Calculated properties

Within r2SCAN, an H atom (nearest O at 0.979 and 2.42 Å; its O has Ga at 2.11 Å (which has 5 O), Ga at 2.13 Å (5 O), Ga at 2.24 Å (6 O)) at interstitial H (charge 0; as a hydroxyl; nearest metals Ga at 2.2 Å, Ga at 2.6 Å, Ga at 2.7 Å, Ga at 2.7 Å and Ga at 2.7 Å) in amorphous Ga2O3 (remark: not checked against measurements; a learned potential made the glass; this form is never the stable one in HSE06) is found to have an A_iso(¹H) of -18.8 MHz, a smallest-magnitude principal value of the ¹H hyperfine tensor of 17.5 MHz, a middle eigenvalue of the ¹H hyperfine matrix (ordered by magnitude) of -33.8 MHz and a ¹H HFCC (largest-magnitude principal component) of -40.2 MHz. gaseous ZrCl4 in the saturated vapor over solid ZrCl4 (chain structure, space group P2/c, 2 formula units per primitive cell) was studied in rev-vdW-DF2 (remark: this method missed its lab check on differences between like compounds; melting and decomposition are ignored; this functional's sublimation energies depend on the pseudopotentials), where its vapour-phase mole fraction at the temperature where the vapour pressure reaches 1 Torr equals 1. an α-In2Se3 homobilayer (both tetrahedrally coordinated sides at the outer surfaces) switching from AbBcA BaCcB to AbBcA CbAaC by interlayer sliding (at +1% biaxial strain, sites lettered from the bottom, anions in capitals) was studied in r2SCAN+rVV10 (remark: not checked against measurements), where its a (fixed at the monolayer value for the given strain) equals 4.068 Å, its magnitude of the electrostatic potential step across a lone α-In2Se3 layer on this lattice equals 1.345 V, its change in the electrostatic potential offset (upper vacuum plateau minus lower) equals -35.0 mV, its magnitude of ΔP_2D/2 on switching (out-of-plane dipole per unit area) equals 0.155 pC/m, its interlayer cohesive energy equals 16.14 meV/Å² and its maximum shear stress along the interlayer sliding path equals 352 MPa. Within r2SCAN+rVV10//rev-vdW-DF2, c-[C(CH(CH3)2)CH2CH2C(CH3)CHCH] adsorbed on Ru(0001) (remark: the same calculation in rev-vdW-DF2 missed its lab check on binding energies) is found to have a harmonic Gibbs free energy of adsorption at 10 Pa and 200 °C of -1.61 eV, a harmonic Gibbs free energy of adsorption at 10 Pa and 300 °C of -1.30 eV and a harmonic Gibbs free energy of adsorption at 10 Pa and 400 °C of -1.00 eV. Within HSE06 on r2SCAN+rVV10 geometries, rock salt AlN with Ca on 4.17% of the cation sites and Ta on 2.08% of the cation sites (stress-free, one quasi-random Al45Ca2TaN48 cell) (remark: this method missed its lab check) is found to have a calculated Eg (counting any defect levels) of 3.34 eV. an isolated pair of neutral He and I atoms (lowest electronic state found, relative to the separate atoms) was studied in scalar-relativistic Hartree-Fock (remark: not checked against measurements), where its interaction potential at an internuclear distance of 1.4 Å equals 6.971 eV, its interaction potential at an internuclear distance of 1.5 Å equals 5.147 eV, its interaction potential at an internuclear distance of 1.6 Å equals 3.820 eV, its interaction potential at an internuclear distance of 1.8 Å equals 2.110 eV, its interaction potential at an internuclear distance of 2 Å equals 1.158 eV and its interaction potential at an internuclear distance of 2.2 Å equals 0.628 eV. The reaction Mo(MeCp)(CO)2(NO) → O* + C8H7MoNO2* (Mo(MeCp)(CO)2(NO) = dicarbonyl(methylcyclopentadienyl)(nitrosyl)molybdenum) at a full inhibitor layer of acetylacetone (enol) (bound by Hacac → C5H7O2* + ½ H2; 2.7 per nm²), less one molecule per cell, on clean tungsten (110) surface (1.48 nm² cell) was studied in r2SCAN+rVV10 (remark: not checked against measurements; from a constrained structure, not a true saddle), where its ETS relative to the separated reactants equals -6.69 eV. The reaction N-[C2H6ClSi]* + HfCl4 → N-HfCl3* + [C2H6ClSi]Cl at a full inhibitor layer of dichlorodimethylsilane (bound by SiMe2Cl2 + H* → SiC2H6Cl* + HCl; 2.6 per nm²) on amorphous Si3N4 with 4.3×10¹⁴ cm⁻² NH2 and 4.3×10¹⁴ cm⁻² NH (1.16 nm² cell, gas at 10 Pa) was studied in transition-state theory on ωB97M-V//r2SCAN+rVV10 (remark: not checked against measurements; a higher saddle may lie on the way; its edge-sharing tetrahedra may be unusually reactive; one patch of a glass that a learned potential made; the slab has a lower form; with estimated vibrations), where its log10 of net reaction events per site per second at 150 °C, disregarding competing reactions equals -28.4, its log10 of net reaction events per site per second at 250 °C, disregarding competing reactions equals -23.4 and its log10 of net reaction events per site per second at 350 °C, disregarding competing reactions equals -20.1. Within r2SCAN+rVV10, an inhibitor layer of aniline (bound by aniline → C6H6N* + ½ H2) on clean copper (110) surface (1.08 nm² cell, 0.9 molecules per nm²) is found to have a work function of 3.73 eV. Within ωB97M-V//r2SCAN+rVV10, tetrakis(dimethylamido)hafnium adsorbed on a full inhibitor layer of (dimethylamino)trimethylsilane (bound by SiMe3(NMe2) + H* → SiC3H9* + C2H7N; 2.5 per nm²), less one molecule per cell, on amorphous HfO2 surface bearing 6.7 OH groups per nm² (1.19 nm² cell) (remark: not checked against measurements; one patch of a glass that a learned potential made) is found to have a molecular E_ads, negative for exothermic adsorption of -1.15 eV. adsorbed SiBr4 on an unsupported MoS2 monolayer (coverage 0.72 per nm², intact) was studied in r2SCAN+rVV10, where its minimum non-bonding separation of adsorbate Br from surface S equals 3.70 Å and its largest change in Br-Si bond length on adsorption equals 0.002 Å. Within PBE0-D3(BJ)//ωB97X-D3(BJ), dissociative electron attachment to gas-phase Ga(OAc) giving Ga⁻ + OAc (remark: not checked against measurements; an atom's spin-orbit lowering may be too small) is found to have a minimum energy thermochemically required for the reaction at 0 K of 4.18 eV. Al adatom on free-standing O-doped 1H-MoSe2 monolayer (one upper-face Se replaced by O) (where it lands from below) was studied in r2SCAN+rVV10, where its QB(Al) equals 0.92 e, its atomic moment of aluminum by Hirshfeld analysis equals 0.00 μB, its total spin moment of the cell equals 1 μB and its minimum Al–Se distance equals 2.65 Å. The reaction AsH3(g) → AsH2* + H* (dissociative adsorption) at the two atoms of the upper terrace's last dimer (bare Si and bare Si) on otherwise hydrogen-covered silicon (001)-(2×1) surface with SB steps in the rebonded configuration (4.73 nm² cell) was studied in transition-state theory on HSE06-D3(BJ)//r2SCAN+rVV10 with a ωB97M-V cluster correction (remark: r2SCAN+rVV10 missed its lab check on barriers), where its log10 of the rate constant in s⁻¹ from the adsorbed state at 800 °C equals 9.8 and its log10 of the rate constant in s⁻¹ from the adsorbed state at 1000 °C equals 10.3. Within r2SCAN+rVV10, initially bare wurtzite ZnO(10-10), after adsorbing 1.5 HF per nm² (1.34 nm² cell) is found to have a mean Bader charge before modification of surface O bonded to 1 H of the added atoms of -1.24 e, a mean net atomic charge (Bader) after modification, surface O with 1 added H neighbors of -1.29 e, an avg. O-Zn back bond length, surface before modification, intact bonds, surface O with 1 added H of 1.885 Å and a mean d(O–Zn) of intact back bonds, post-modification, surface O with 1 added H of 1.999 Å. An O atom (bonded to 1 In and 2 Ga at 1.86 to 2.13 Å) in amorphous In-Ga oxide (In:Ga = 1:1) (defect-free, quenched sample 3) was studied in r2SCAN with semicore states (remark: such values missed their lab check; a learned potential made the glass), where its oxygen-17 quadrupolar coupling C_Q equals 5.29 MHz.